We ran r²SCAN (VASP, relaxed, repeats: 2x1x1) on B hopping along Si⁰-Si¹⁺-O at a Si(110)/SiO2 interface, model E (entry 47: Si-Si 2.34 Å, Si-O-Si 145°) with charge +1 and found that its formation energy referenced to the atom in crystalline Si and the host in the same charge state is 2.25 eV.
We ran r²SCAN (our DFT code, on a learned potential's structure, mesh ang: 32) on a Σ11(113) boundary in Cu with one O interstitial (site 1) per 2-fold supercell and found that its per-defect segregation energy is -0.68 eV and its interfacial energy of the grain boundary is -0.16 J/m².
We ran r²SCAN (VASP, unrelaxed) on the Al-on-Si substitution with 2 Ti and 4 Si neighbours in the film of the a-Ti₀.₅₀Si₀.₅₀-on-Si contact (site 1, sample 6) and found that its dopant segregation energy referenced to the bulk is -1.10 eV and its electron Schottky barrier shift Δφ_Bn is 0.190 eV.
When the O–Si⁴⁺–O hop of Ge around site 79 (∠Si–O–Si = 137° and 138°) in model A of a-SiO₂ is calculated with HSE06 (VASP, on relaxed structures, arrangements: 2, force limit: 0.045, test path: True), the migration barrier height ΔE_m is 0.92 eV.
When O on 2 ML Ni/Co(0001) under +3% strain is calculated with HSE06 (our DFT code), the E_ads(O) at 1/4 ML is -2.18 eV, the energy of adsorption of additional oxygen from 1/4 up to 1/2 monolayer coverage is -1.53 eV and the ΔΦ at 1/4 ML is 1.41 eV.
When the H-decorated Ir Σ3(111) grain boundary (interstices 2 and 3 both occupied, 2-fold cell) is calculated with DFT-r2SCAN, the per-defect segregation energy is -0.45 eV, the interfacial energy of the grain boundary is -0.95 J/m² and the excess volume per unit grain boundary area is 0.604 angstrom.
We ran HSE06 + SOC on S substituting for Si in plane 1 (site 3, 2 Ti, 2 Ge and 1 Si neighbors) of the amorphous Ti₀.₅₀(Si,Ge)0.50/Si₀.₅Ge₀.₅ interface (wide sample 3) and found that its dopant segregation energy referenced to the bulk is -2.94 eV and its electron Schottky barrier shift Δφ_Bn is 0.009 eV.
When the Ru(101̄3) GB with O_i at site 1 and O_i at site 2 is calculated with PET-MAD (a learned potential), the per-defect segregation energy is -0.54 eV and the excess volume per unit grain boundary area is 0.597 angstrom.
When Sb_Si at the a-Ti₀.₅₀Si₀.₅₀/Si contact (plane 3, site 1, 4 Si neighbours, sample 17) is calculated with r²SCAN (VASP, unrelaxed, k points: 4, spin orbit: False), the dopant segregation energy referenced to the bulk is -0.26 eV and the electron Schottky barrier shift Δφ_Bn is -0.490 eV.
When the Ru (112̄3) grain boundary with C at interstitial site 1 is calculated with DFT-r2SCAN, the per-defect segregation energy is -1.23 eV, the interfacial energy of the grain boundary is 1.16 J/m², the excess volume per unit grain boundary area is 0.458 angstrom and the specific resistance is 0.678 fΩ m².
We ran HSE06 (VASP, on relaxed structures, cutoff ev: 600, fock grid: Normal) on O migration along the O–Si⁴⁺–O path at the Si(110)/SiO₂ interface (model B, around site 23, Si–O–Si angles 139° and 128°) and found that its migration barrier height ΔE_m is 1.75 eV.
When an elementary hydrogen diffusion step via P–Si⁴⁺–O around site 40 of the amorphous SiO₂ network (model E, substitutional P at one O position, 123° and 119° Si–O–Si angles) is calculated with HSE06 (CP2K, on relaxed structures, auxiliary basis: admm-tzp, force limit: 0.02, mesh: 1), the net energy change on hopping is 1.92 eV.
We ran r²SCAN (our DFT code, four layers) on O adsorbed on a Cu/Ir/Cu(111) sandwich structure strained by +2% (remark: a layer is far from its own lattice) and found that its E_ads(O) at 1/4 ML is -2.28 eV and its energy of adsorption of additional oxygen from 1/4 up to 1/2 monolayer coverage is -0.57 eV.
When Ga for Si in the film (site 10, with 4 Ti and 3 Si as neighbours) at a contact of amorphous Ti0.50Si0.50 on Si, wide sample 10 is calculated with HSE06 + SOC, the dopant segregation energy referenced to the bulk is -1.28 eV and the electron Schottky barrier shift Δφ_Bn is -0.007 eV.
When O₂ on a clean Rh monolayer on Ir(111) is calculated with r²SCAN (our DFT code, free layers: 2, k points: 12, layers: 6) (remark: may be unconverged), the work function of the surface without the incoming O₂ is 5.06 eV.
We ran r²SCAN (our DFT code, on VASP's structure) on the B-on-Si substitution with 6 Ti and 1 Si neighbours in the film of the a-Ti₀.₅₀Si₀.₅₀-on-Si contact (site 10, sample 17) and found that its dopant segregation energy referenced to the bulk is -0.68 eV and its electron Schottky barrier shift Δφ_Bn is 0.01 eV.
We ran DFT-r2SCAN on As for Si in the film (site 8, with 7 Ti and 1 Si as neighbours) at a contact of amorphous Ti0.50Si0.50 on Si, sample 1 and found that its volume change on adding the dopant is 2.35 Å^3, its energy remaining after the dopant is removed is 0.00092 eV and its magnitude of the residual volume change after removing the dopant is 0.39 Å^3.
When wide sample 7 of the Si/amorphous Ti₀.₅₀Si₀.₅₀ junction with Si replaced by P at site 23 of the film (coordination shell of 7 Ti and 2 Si) is calculated with r²SCAN (our DFT code, on VASP's structure), the dopant segregation energy referenced to the bulk is -0.65 eV and the electron Schottky barrier shift Δφ_Bn is 0.001 eV.
We ran r²SCAN (VASP, unrelaxed) on Sn_Si at the a-Ti₀.₃₃Si₀.₆₇/Si contact (plane 2, site 2, 4 Si neighbours, sample 4) and found that its dopant segregation energy referenced to the bulk is -0.04 eV and its electron Schottky barrier shift Δφ_Bn is -0.013 eV.
When oxygen on Nb(110), after 300 L of O2 at 600 K is calculated with kinetic Monte Carlo on the mean of r²SCAN and BEEF-vdW (remark: a bulk oxide is more stable), the surface coverage of O atoms is 1 ML.
When P migration along Si³⁺–NH–Si³⁺ (NH substituting for O) in model G of the Si(110)/SiO₂ interface (crossing 4, Si–O–Si angle 125°) is calculated with PET-MAD (a learned potential), the formation energy (reference: atom in c-Si) is 4.86 eV.
When the oxidative addition of the H₃C–SiH₃ bond to B(OH) is calculated with CCSD(T) (PySCF, basis: cc-pV(T+d)Z), the singlet-triplet energy difference of the attacking reactant is 294.68 kJ/mol.
We ran the mean of r²SCAN and BEEF-vdW on O_ads on Ru/Os(0001) capped with one monolayer of Rh (strain = +3%) and found that its E_ads(O) at 1/4 ML is -2.04 eV, its energy of adsorption of additional oxygen from 1/4 up to 1/2 monolayer coverage is -1.44 eV, its ΔE_ads(O, 1/2 → 1 ML) is -1.10 eV, its ΔΦ at 1/4 ML is 0.37 eV, its ν_⊥(O) at 1/4 ML is 414 cm⁻¹ and its energy cost of switching the first and second atomic layers with O on the surface is 0.020 eV per atom.
We ran DFT-r2SCAN on a Σ5(210) Mo GB with S_Mo at the compressed site and found that its per-defect segregation energy is -2.71 eV, its interfacial energy of the grain boundary is 0.29 J/m², its excess volume per unit grain boundary area is 0.935 angstrom and its specific resistance is 1.265 fΩ m².